Calculated properties

Task: estimate the SevenNet-l3i5+D3(BJ) (machine-learned potential) result for Ca6SO2I6 [P-31m].
Answer: Hill shear modulus 10.47 GPa, VRH Young's modulus 27.67 GPa, elastic stiffness constant C$_{11}$ 54.18 GPa, elastic stiffness constant C$_{12}$ 28.48 GPa, elastic stiffness constant C$_{13}$ 9.99 GPa and elastic stiffness constant C$_{33}$ 37.86 GPa

Task: estimate the r2SCAN+D3(BJ) result for C$_{10}$H$_{24}$Cu$_{2}$N$_{4}$O$_{8}$ [P$\bar{1}$] (at 8 gigapascals) (remark: not the ground state; doubtful: two programs disagree under rVV10).
Answer: harmonic mean of the directional hole effective masses 3.064 m₀ and largest local spin magnetic moment μ$_{spin}$ 0.644 μB

Task: estimate the DFT-PBEsol result for La2Pd3Au4 [Fmmm] (-1% biaxial strain in the (100) plane).
Answer: volume per atom 19.1 Å^3/atom

Q: What does PET-OMat-S (machine-learned potential) give for ordered Sc$_{0.4}$In$_{0.4}$Ga$_{0.2}$N [R$\bar{3}$m]?
A: The elastic stiffness constant C$_{44}$ is 68.41 GPa, the Poisson's ratio from the Hill-averaged bulk and shear moduli is 0.308, the longitudinal acoustic velocity (polycrystalline average) is 6.614 km/s, the v$_{t}$ (polycrystal) is 3.480 km/s and the Debye temperature derived from elastic moduli is 509.3 K.

Task: estimate the AM05 result for the calcium chromium sulfide CaCr$_{2}$S$_{4}$ [P2/m] (two-up, one-down spin sequence).
Answer: largest local spin magnetic moment μ$_{spin}$ 2.839 μB and total energy with respect to the solution started from parallel spins -1.465 meV per Cr atom

Task: estimate the r2SCAN+D3(BJ) result for PoSe$_{2}$ [C2/m].
Answer: calculated density 6.932 g cm⁻³, average nearest-neighbor distance ⟨d$_{NN}$⟩ 2.585 angstrom, cell length a 8.010 angstrom, b lattice parameter 4.052 angstrom, cell parameter along the c axis 5.423 angstrom and lattice angle β of the conventional cell 92.67 degrees

Task: estimate the DFT-r2SCAN result for W2VCr2N5 [R3m] (remark: doubtful).
Answer: total magnetic moment per atom 0.37 μB/atom

Task: estimate the DFT-PBEsol result for the Co-Al-Ni compound Co$_{3}$AlNi$_{4}$ [P2/m].
Answer: average Al-site bond length (12 nearest neighbors) 2.491 angstrom

Task: estimate the DFT-HSE06 result for the Ti-Ni-Al compound TiNi$_{2}$Al$_{5}$ [P2/m].
Answer: computed E$_{g}$ 0.00 eV

Task: estimate the DFT-PBEsol result for the Ba-Ca-Li-Zn compound Ba$_{2}$Ca$_{2}$LiZn [Amm2].
Answer: density of states N(E) averaged over approximately E$_{F}$ ± 0.2 eV 1.048 states/eV per atom

Q: What does PBEsol+DMFT give for the Mn-Fe-Co-Ni compound MnFe$_{4}$Co$_{2}$Ni [I4/mmm]?
A: The largest local d moment surviving at long times in the paramagnet is 2.313 μB and the max. instantaneous d moment is 2.909 μB.

Q: What does DFT-r2SCAN give for the silver niobium nitride AgNbN$_{2}$ [R$\bar{3}$m]?
A: The volume per atom is 13.4 Å^3/atom.